RPBE gives pseudomorphic Rh on Cu(111) (remark: the same calculation in r2SCAN+rVV10 missed its lab check on wetting) a layer 1 addition energy per atom, relative to the equilibrium bulk metal (negative: wets) of 0.31 eV, a ΔE per atom for adding monolayer 2 from unstrained bulk metal of 0.19 eV, a ΔE per atom for adding monolayer 3 from unstrained bulk metal of 0.16 eV, a first-monolayer wetting energy per unit area relative to the bulk metal (negative = wetting) of 0.85 J m-2, an adsorption energy per atom of the first monolayer, free-atom reference (positive = exothermic) of 4.67 eV and an energy change per atom on swapping the first monolayer with the substrate's outermost layer of -0.07 eV.
RPBE gives pseudomorphic Zn/Pd(100) (remark: the same calculation in r2SCAN+rVV10 missed its lab check on wetting; the program warned about an electronic state; the slab's magnetism may be an artefact) a layer 1 addition energy per atom, relative to the equilibrium bulk metal (negative: wets) of -0.94 eV, a ΔE per atom for adding monolayer 2 from unstrained bulk metal of 0.04 eV, a ΔE per atom for adding monolayer 3 from unstrained bulk metal of 0.06 eV, a first-monolayer wetting energy per unit area relative to the bulk metal (negative = wetting) of -1.91 J m-2, an adsorption energy per atom of the first monolayer, free-atom reference (positive = exothermic) of 1.68 eV and an energy change per atom on swapping the first monolayer with the substrate's outermost layer of -0.34 eV.
RPBE predicts that pseudomorphic Cu/Au(100) (remark: the same calculation in r2SCAN+rVV10 missed its lab check on wetting) has a layer 1 addition energy per atom, relative to the equilibrium bulk metal (negative: wets) of 0.30 eV, a ΔE per atom for adding monolayer 2 from unstrained bulk metal of 0.06 eV, a ΔE per atom for adding monolayer 3 from unstrained bulk metal of 0.04 eV, a first-monolayer wetting energy per unit area relative to the bulk metal (negative = wetting) of 0.54 J m-2, an adsorption energy per atom of the first monolayer, free-atom reference (positive = exothermic) of 2.74 eV and an energy change per atom on swapping the first monolayer with the substrate's outermost layer of -0.49 eV.
RPBE predicts that pseudomorphic Os/Pd(110) (remark: the same calculation in r2SCAN+rVV10 missed its lab check on wetting; the program warned about an electronic state; the slab's magnetism may be an artefact) has a layer 1 addition energy per atom, relative to the equilibrium bulk metal (negative: wets) of 1.81 eV, a ΔE per atom for adding monolayer 2 from unstrained bulk metal of -0.18 eV, a ΔE per atom for adding monolayer 3 from unstrained bulk metal of 0.34 eV, a first-monolayer wetting energy per unit area relative to the bulk metal (negative = wetting) of 2.59 J m-2, an adsorption energy per atom of the first monolayer, free-atom reference (positive = exothermic) of 5.79 eV and an energy change per atom on swapping the first monolayer with the substrate's outermost layer of -0.82 eV.
DFT-PBEsol predicts that pseudomorphic W on bare TaC(100) (remark: the same calculation in r2SCAN+rVV10 missed its lab check on wetting) has a layer 1 addition energy per atom, relative to the equilibrium bulk metal (negative: wets) of 1.85 eV, a ΔE per atom for adding monolayer 2 from unstrained bulk metal of -0.43 eV, a ΔE per atom for adding monolayer 3 from unstrained bulk metal of 0.31 eV, a first-monolayer wetting energy per unit area relative to the bulk metal (negative = wetting) of 2.98 J m-2 and an adsorption energy per atom of the first monolayer, free-atom reference (positive = exothermic) of 7.30 eV.
rev-vdW-DF2 predicts that pseudomorphic Zn/Ru(0001) (remark: the same calculation in r2SCAN+rVV10 missed its lab check on wetting) has a layer 1 addition energy per atom, relative to the equilibrium bulk metal (negative: wets) of -0.80 eV, a ΔE per atom for adding monolayer 2 from unstrained bulk metal of -0.12 eV, a ΔE per atom for adding monolayer 3 from unstrained bulk metal of -0.05 eV, a first-monolayer wetting energy per unit area relative to the bulk metal (negative = wetting) of -2.01 J m-2, an adsorption energy per atom of the first monolayer, free-atom reference (positive = exothermic) of 1.90 eV and an energy change per atom on swapping the first monolayer with the substrate's outermost layer of 1.00 eV.
r2SCAN+rVV10 predicts that pseudomorphic Pt/Nb(100) (remark: this method missed its lab check on wetting) has a layer 1 addition energy per atom, relative to the equilibrium bulk metal (negative: wets) of -1.56 eV, a ΔE per atom for adding monolayer 2 from unstrained bulk metal of -0.01 eV, a ΔE per atom for adding monolayer 3 from unstrained bulk metal of 0.32 eV, a first-monolayer wetting energy per unit area relative to the bulk metal (negative = wetting) of -2.30 J m-2, an adsorption energy per atom of the first monolayer, free-atom reference (positive = exothermic) of 7.67 eV and an energy change per atom on swapping the first monolayer with the substrate's outermost layer of 0.85 eV.
RPBE gives pseudomorphic Rh/Pd(110) (remark: the same calculation in r2SCAN+rVV10 missed its lab check on wetting; the program warned about an electronic state; the slab's magnetism may be an artefact) a layer 1 addition energy per atom, relative to the equilibrium bulk metal (negative: wets) of 0.61 eV, a ΔE per atom for adding monolayer 3 from unstrained bulk metal of 0.06 eV, a first-monolayer wetting energy per unit area relative to the bulk metal (negative = wetting) of 0.87 J m-2 and an adsorption energy per atom of the first monolayer, free-atom reference (positive = exothermic) of 4.38 eV.
rev-vdW-DF2 predicts that a pseudomorphic Pt film on the bare cubic TaN(100) surface (remark: the same calculation in r2SCAN+rVV10 missed its lab check on wetting; depends on the slab's thickness, as the crystal is unstable; includes a change of the substrate itself; a soft, vacancy-free slab, unlike the real crystal; the slab's layers can slide, which moves energies by 0.2 eV) has a layer 1 addition energy per atom, relative to the equilibrium bulk metal (negative: wets) of 0.00 eV, a ΔE per atom for adding monolayer 2 from unstrained bulk metal of 0.72 eV and a first-monolayer wetting energy per unit area relative to the bulk metal (negative = wetting) of -0.01 J m-2.
r2SCAN+rVV10 predicts that pseudomorphic Rh/Mo(100) (remark: this method missed its lab check on wetting; the slab's magnetism may be an artefact) has a layer 1 addition energy per atom, relative to the equilibrium bulk metal (negative: wets) of -0.78 eV, a first-monolayer wetting energy per unit area relative to the bulk metal (negative = wetting) of -1.27 J m-2, an adsorption energy per atom of the first monolayer, free-atom reference (positive = exothermic) of 6.57 eV and an energy change per atom on swapping the first monolayer with the substrate's outermost layer of 1.27 eV.
DFT-PBEsol gives pseudomorphic Ta on bare TiN(100) (remark: the same calculation in r2SCAN+rVV10 missed its lab check on wetting) a layer 1 addition energy per atom, relative to the equilibrium bulk metal (negative: wets) of 0.93 eV, a ΔE per atom for adding monolayer 2 from unstrained bulk metal of 0.11 eV, a ΔE per atom for adding monolayer 3 from unstrained bulk metal of 0.20 eV, a first-monolayer wetting energy per unit area relative to the bulk metal (negative = wetting) of 1.66 J m-2 and an adsorption energy per atom of the first monolayer, free-atom reference (positive = exothermic) of 8.00 eV.
r2SCAN+rVV10 gives pseudomorphic Ni/Zn(0001) (remark: this method missed its lab check on wetting) a layer 1 addition energy per atom, relative to the equilibrium bulk metal (negative: wets) of 0.62 eV, a ΔE per atom for adding monolayer 2 from unstrained bulk metal of 0.09 eV, a ΔE per atom for adding monolayer 3 from unstrained bulk metal of 0.05 eV, a first-monolayer wetting energy per unit area relative to the bulk metal (negative = wetting) of 1.71 J m-2, an adsorption energy per atom of the first monolayer, free-atom reference (positive = exothermic) of 4.23 eV and an energy change per atom on swapping the first monolayer with the substrate's outermost layer of -0.76 eV.
rev-vdW-DF2 predicts that pseudomorphic Au on bare WC(0001), ending in W (remark: the same calculation in r2SCAN+rVV10 missed its lab check on wetting) has a layer 1 addition energy per atom, relative to the equilibrium bulk metal (negative: wets) of -0.72 eV, a ΔE per atom for adding monolayer 2 from unstrained bulk metal of -0.14 eV, a ΔE per atom for adding monolayer 3 from unstrained bulk metal of -0.08 eV, a first-monolayer wetting energy per unit area relative to the bulk metal (negative = wetting) of -1.57 J m-2 and an adsorption energy per atom of the first monolayer, free-atom reference (positive = exothermic) of 4.09 eV.
RPBE predicts that pseudomorphic aluminum on a bare TiN (111) surface terminated by titanium (remark: the same calculation in r2SCAN+rVV10 missed its lab check on wetting; the slab's magnetism may be an artefact) has a layer 1 addition energy per atom, relative to the equilibrium bulk metal (negative: wets) of -0.86 eV, a ΔE per atom for adding monolayer 2 from unstrained bulk metal of -0.08 eV, a ΔE per atom for adding monolayer 3 from unstrained bulk metal of 0.00 eV, a first-monolayer wetting energy per unit area relative to the bulk metal (negative = wetting) of -1.77 J m-2 and an adsorption energy per atom of the first monolayer, free-atom reference (positive = exothermic) of 4.01 eV.
rev-vdW-DF2 predicts that pseudomorphic Au/Ta(110) (remark: the same calculation in r2SCAN+rVV10 missed its lab check on wetting) has a layer 1 addition energy per atom, relative to the equilibrium bulk metal (negative: wets) of -0.79 eV, a ΔE per atom for adding monolayer 2 from unstrained bulk metal of -0.16 eV, a ΔE per atom for adding monolayer 3 from unstrained bulk metal of 0.07 eV, a first-monolayer wetting energy per unit area relative to the bulk metal (negative = wetting) of -1.65 J m-2, an adsorption energy per atom of the first monolayer, free-atom reference (positive = exothermic) of 4.16 eV and an energy change per atom on swapping the first monolayer with the substrate's outermost layer of 1.09 eV.
rev-vdW-DF2 predicts that pseudomorphic Ru on bare WC(0001), ending in W (remark: the same calculation in r2SCAN+rVV10 missed its lab check on wetting) has a layer 1 addition energy per atom, relative to the equilibrium bulk metal (negative: wets) of -0.38 eV, a ΔE per atom for adding monolayer 2 from unstrained bulk metal of 0.58 eV, a ΔE per atom for adding monolayer 3 from unstrained bulk metal of 0.17 eV, a first-monolayer wetting energy per unit area relative to the bulk metal (negative = wetting) of -0.82 J m-2 and an adsorption energy per atom of the first monolayer, free-atom reference (positive = exothermic) of 7.54 eV.
rev-vdW-DF2 predicts that pseudomorphic tungsten on a bare TiN (111) surface terminated by titanium (remark: the same calculation in r2SCAN+rVV10 missed its lab check on wetting; the slab's magnetism may be an artefact) has a layer 1 addition energy per atom, relative to the equilibrium bulk metal (negative: wets) of 0.78 eV, a ΔE per atom for adding monolayer 2 from unstrained bulk metal of 0.12 eV, a ΔE per atom for adding monolayer 3 from unstrained bulk metal of 0.45 eV, a first-monolayer wetting energy per unit area relative to the bulk metal (negative = wetting) of 1.61 J m-2 and an adsorption energy per atom of the first monolayer, free-atom reference (positive = exothermic) of 7.96 eV.
DFT-PBEsol gives pseudomorphic Al/Au(110) (remark: the same calculation in r2SCAN+rVV10 missed its lab check on wetting; includes a change of the substrate itself; a form with a torn or sheared substrate is lower) a layer 1 addition energy per atom, relative to the equilibrium bulk metal (negative: wets) of -0.81 eV, a ΔE per atom for adding monolayer 2 from unstrained bulk metal of 0.12 eV, a first-monolayer wetting energy per unit area relative to the bulk metal (negative = wetting) of -1.11 J m-2, an adsorption energy per atom of the first monolayer, free-atom reference (positive = exothermic) of 4.62 eV and an energy change per atom on swapping the first monolayer with the substrate's outermost layer of -0.15 eV.
r2SCAN+rVV10 gives pseudomorphic Re/Ta(110) (remark: this method missed its lab check on wetting) a layer 1 addition energy per atom, relative to the equilibrium bulk metal (negative: wets) of 0.06 eV, a ΔE per atom for adding monolayer 2 from unstrained bulk metal of 0.65 eV, a ΔE per atom for adding monolayer 3 from unstrained bulk metal of 0.12 eV, a first-monolayer wetting energy per unit area relative to the bulk metal (negative = wetting) of 0.12 J m-2, an adsorption energy per atom of the first monolayer, free-atom reference (positive = exothermic) of 7.90 eV and an energy change per atom on swapping the first monolayer with the substrate's outermost layer of -0.45 eV.
rev-vdW-DF2 predicts that pseudomorphic Co on Pt(100) (remark: the same calculation in r2SCAN+rVV10 missed its lab check on wetting) has a layer 1 addition energy per atom, relative to the equilibrium bulk metal (negative: wets) of 0.25 eV, a ΔE per atom for adding monolayer 2 from unstrained bulk metal of 0.05 eV, a ΔE per atom for adding monolayer 3 from unstrained bulk metal of 0.15 eV, a first-monolayer wetting energy per unit area relative to the bulk metal (negative = wetting) of 0.52 J m-2, an adsorption energy per atom of the first monolayer, free-atom reference (positive = exothermic) of 4.92 eV and an energy change per atom on swapping the first monolayer with the substrate's outermost layer of -0.60 eV.
RPBE gives pseudomorphic Zn/Al(111) (remark: the same calculation in r2SCAN+rVV10 missed its lab check on wetting) a layer 1 addition energy per atom, relative to the equilibrium bulk metal (negative: wets) of -0.10 eV, a ΔE per atom for adding monolayer 2 from unstrained bulk metal of 0.02 eV, a ΔE per atom for adding monolayer 3 from unstrained bulk metal of 0.00 eV, a first-monolayer wetting energy per unit area relative to the bulk metal (negative = wetting) of -0.22 J m-2, an adsorption energy per atom of the first monolayer, free-atom reference (positive = exothermic) of 0.84 eV and an energy change per atom on swapping the first monolayer with the substrate's outermost layer of 0.14 eV.
r2SCAN+rVV10 gives a coherently strained Os film on a WS₂ monolayer (remark: this method missed its lab check on wetting) a layer 1 addition energy per atom, relative to the equilibrium bulk metal (negative: wets) of 4.04 eV, a ΔE per atom for adding monolayer 2 from unstrained bulk metal of 0.73 eV, a ΔE per atom for adding monolayer 3 from unstrained bulk metal of 0.93 eV, a first-monolayer wetting energy per unit area relative to the bulk metal (negative = wetting) of 7.44 J m-2 and an adsorption energy per atom of the first monolayer, free-atom reference (positive = exothermic) of 4.52 eV.
RPBE predicts that pseudomorphic Au/Mo(110) (remark: the same calculation in r2SCAN+rVV10 missed its lab check on wetting) has a layer 1 addition energy per atom, relative to the equilibrium bulk metal (negative: wets) of -0.61 eV, a ΔE per atom for adding monolayer 2 from unstrained bulk metal of -0.02 eV, a ΔE per atom for adding monolayer 3 from unstrained bulk metal of 0.08 eV, a first-monolayer wetting energy per unit area relative to the bulk metal (negative = wetting) of -1.37 J m-2, an adsorption energy per atom of the first monolayer, free-atom reference (positive = exothermic) of 3.07 eV and an energy change per atom on swapping the first monolayer with the substrate's outermost layer of 1.43 eV.
r2SCAN+rVV10 predicts that pseudomorphic Au/Ag(110) (remark: this method missed its lab check on wetting) has a layer 1 addition energy per atom, relative to the equilibrium bulk metal (negative: wets) of -0.12 eV, a ΔE per atom for adding monolayer 2 from unstrained bulk metal of 0.02 eV, a ΔE per atom for adding monolayer 3 from unstrained bulk metal of 0.03 eV, a first-monolayer wetting energy per unit area relative to the bulk metal (negative = wetting) of -0.16 J m-2, an adsorption energy per atom of the first monolayer, free-atom reference (positive = exothermic) of 3.94 eV and an energy change per atom on swapping the first monolayer with the substrate's outermost layer of -0.08 eV.
r2SCAN+rVV10 gives pseudomorphic Al/Pd(110) (remark: this method missed its lab check on wetting; the program warned about an electronic state; the slab's magnetism may be an artefact) a layer 1 addition energy per atom, relative to the equilibrium bulk metal (negative: wets) of -2.14 eV, a ΔE per atom for adding monolayer 2 from unstrained bulk metal of 0.03 eV, a ΔE per atom for adding monolayer 3 from unstrained bulk metal of -0.23 eV, a first-monolayer wetting energy per unit area relative to the bulk metal (negative = wetting) of -3.21 J m-2, an adsorption energy per atom of the first monolayer, free-atom reference (positive = exothermic) of 5.88 eV and an energy change per atom on swapping the first monolayer with the substrate's outermost layer of -0.11 eV.
RPBE gives pseudomorphic V on Pt(100) (remark: the same calculation in r2SCAN+rVV10 missed its lab check on wetting) a layer 1 addition energy per atom, relative to the equilibrium bulk metal (negative: wets) of -0.15 eV, a first-monolayer wetting energy per unit area relative to the bulk metal (negative = wetting) of -0.29 J m-2, an adsorption energy per atom of the first monolayer, free-atom reference (positive = exothermic) of 4.98 eV and an energy change per atom on swapping the first monolayer with the substrate's outermost layer of -1.69 eV.
r2SCAN+rVV10 predicts that pseudomorphic V/Ir(111) (remark: this method missed its lab check on wetting) has a layer 1 addition energy per atom, relative to the equilibrium bulk metal (negative: wets) of -0.33 eV, a ΔE per atom for adding monolayer 2 from unstrained bulk metal of -0.14 eV, a ΔE per atom for adding monolayer 3 from unstrained bulk metal of 0.09 eV, a first-monolayer wetting energy per unit area relative to the bulk metal (negative = wetting) of -0.82 J m-2, an adsorption energy per atom of the first monolayer, free-atom reference (positive = exothermic) of 5.24 eV and an energy change per atom on swapping the first monolayer with the substrate's outermost layer of -1.14 eV.
rev-vdW-DF2 predicts that pseudomorphic Hf on clean TaC(100) (remark: the same calculation in r2SCAN+rVV10 missed its lab check on wetting) has a layer 1 addition energy per atom, relative to the equilibrium bulk metal (negative: wets) of -0.11 eV, a ΔE per atom for adding monolayer 2 from unstrained bulk metal of -0.16 eV, a ΔE per atom for adding monolayer 3 from unstrained bulk metal of 0.05 eV, a first-monolayer wetting energy per unit area relative to the bulk metal (negative = wetting) of -0.18 J m-2 and an adsorption energy per atom of the first monolayer, free-atom reference (positive = exothermic) of 6.59 eV.
r2SCAN+rVV10 gives pseudomorphic Co on bare TiC(100) (remark: this method missed its lab check on wetting; the reference is hcp Co, though this method puts fcc lower) a layer 1 addition energy per atom, relative to the equilibrium bulk metal (negative: wets) of 1.18 eV, a ΔE per atom for adding monolayer 2 from unstrained bulk metal of -0.50 eV, a ΔE per atom for adding monolayer 3 from unstrained bulk metal of 0.32 eV and a first-monolayer wetting energy per unit area relative to the bulk metal (negative = wetting) of 2.03 J m-2.
rev-vdW-DF2 predicts that pseudomorphic V/Fe(100) (remark: the same calculation in r2SCAN+rVV10 missed its lab check on wetting) has a layer 1 addition energy per atom, relative to the equilibrium bulk metal (negative: wets) of -0.09 eV, a ΔE per atom for adding monolayer 2 from unstrained bulk metal of -0.05 eV, a ΔE per atom for adding monolayer 3 from unstrained bulk metal of -0.05 eV, a first-monolayer wetting energy per unit area relative to the bulk metal (negative = wetting) of -0.18 J m-2 and an energy change per atom on swapping the first monolayer with the substrate's outermost layer of -0.22 eV.
r2SCAN+rVV10 gives a coherent Ni film on TiN(111) whose next N plane is entirely O (remark: this method missed its lab check on wetting; an idealized termination) a layer 1 addition energy per atom, relative to the equilibrium bulk metal (negative: wets) of 1.69 eV, a ΔE per atom for adding monolayer 2 from unstrained bulk metal of 0.44 eV, a ΔE per atom for adding monolayer 3 from unstrained bulk metal of 0.57 eV, a first-monolayer wetting energy per unit area relative to the bulk metal (negative = wetting) of 3.50 J m-2 and an adsorption energy per atom of the first monolayer, free-atom reference (positive = exothermic) of 3.16 eV.
DFT-PBEsol predicts that pseudomorphic Os on clean MgO(100) (remark: the same calculation in r2SCAN+rVV10 missed its lab check on wetting) has a layer 1 addition energy per atom, relative to the equilibrium bulk metal (negative: wets) of 4.47 eV, a ΔE per atom for adding monolayer 2 from unstrained bulk metal of -1.04 eV, a ΔE per atom for adding monolayer 3 from unstrained bulk metal of 1.23 eV, a first-monolayer wetting energy per unit area relative to the bulk metal (negative = wetting) of 8.14 J m-2 and an adsorption energy per atom of the first monolayer, free-atom reference (positive = exothermic) of 4.99 eV.